Computed values

Within MACE-MPA-0 (machine-learned potential), GdHgPb (P63/mmc) is found to have a volume of 27.4 Å³/atom. Ru5Rh3 (Im-3m, cubic) was studied in PBEsol, where its formation enthalpy equals 0.58 eV/atom. LiCo2 (P6_3/mmc, hexagonal) (ferromagnetic) was studied in PBEsol, where its volume equals 11.8 Å³/atom. Within PBE+D3(BJ), CdI2-type PtSe2 (-1.5% equibiaxial strain in (0001)) is found to have an average DOS within approximately ±0.2 eV of the Fermi level of 0.243 states/eV per atom, an E(ε) − E(0) of 5.437 meV/atom and an average in-plane stress (tensile positive) of -2.939 GPa. Within PBEsol, EuIn2As2 (P6_3/mmc, hexagonal) (+1% uniaxial deformation along [1-100]) is found to have a highest spin magnetic moment among all atomic sites of 6.766 μB, an E(ε) − E(0) of 0.559 meV/atom and an axial stress under uniaxial loading (tensile positive) of 0.678 GPa. MgPtAgGa (F-43m, cubic) (external pressure of 4 GPa) was studied in optB88-vdW, where its volume equals 16.3 Å³/atom. Within PBE, K2CoP2 (Cmcm, orthorhombic) is found to have an a of 6.442 Å, a unit cell dimension b of 14.55 Å and a length of lattice vector c of 5.321 Å. Within MACE-MPA-0 (machine-learned potential), CSi2O6 (C2, monoclinic) is found to have a formation enthalpy of -2.27 eV/atom. CaIn2 (P6_3/mmc, hexagonal) (+0.5% equibiaxial strain in (10-10)) was studied in PBEsol, where its computed band-gap energy equals 0.00 eV. A sheet of CdI2 (+1% biaxial strain in its plane) was studied in PW91, where its electron affinity equals 4.03 eV. Within MACE-MPA-0 (machine-learned potential), NdS (Fm-3m) is found to have an aggregate compressional wave velocity VP of 4.646 km s⁻¹, a transverse sound velocity vt of the polycrystalline aggregate of 2.474 km s⁻¹ and a Debye temperature from elastic wave velocities of 286.0 K. Within r2SCAN, Ba2Sn2O5Te (I422, tetragonal) (external pressure of 2 GPa) is found to have a volume of 17.5 Å³/atom. Within PBEsol, L12 CuPt3 (Pm-3m, cubic) (applied [110]–[001] shear of +3.6%) is found to have an average DOS within approximately ±0.2 eV of the Fermi level of 0.811 states/eV per atom, an average Fermi velocity of 4.015 10⁵ m/s, an E(ε) − E(0) of 7.204 meV/atom and a σ_shear of 4.449 GPa. In6P5As (Cm, monoclinic) was studied in PBE (remark: doubtful: the gap is so narrow that the bands may be inverted), where its average electron effective mass equals 0.03 m_e. Within WC, CsCl-type TiZn (+1.6% equibiaxial strain in (001)) is found to have a softest optical mode frequency at q = 0 (negative if unstable) of 231.3 cm⁻¹. Within mBJ, ordered Ge0.25Si0.75 (Fmm2, orthorhombic) (uniaxial ε_[001] = -1.5%, ε⊥ = 0) is found to have a computed band-gap energy of 0.71 eV.